Calculated properties

Within DFT-PBEsol, Ba2SnO4 (P21/m) (at 4 GPa) (remark: without LO-TO splitting) is found to have a highest-frequency Γ mode without LO–TO splitting of 673 1/cm.